DFT results

With GGA-PBEsol, we obtain for a (11-20) slab of trigonal Ba2MgSn6 (P-3m1) (6.9 Å thick film) a specific surface energy of 0.61 J/m².

Calculations on a (100) slab of tetragonal AgAu6In2 (P4_2/mnm) (8.9 Å thick film) with r²SCAN yield a specific surface energy of 0.91 J/m².

Calculations on a (11-20) slab of rhombohedral Al2AsP (R-3m) (5.4 Å thick film) with HSE (remark: doubtful: it includes the strain energy of another functional's geometry) yield a specific surface energy of 0.91 J/m².

With r²SCAN, we obtain for a (101) slab of tetragonal Mg4SbSn (P4/mmm) (15.7 Å thick film) a specific surface energy of 0.49 J/m².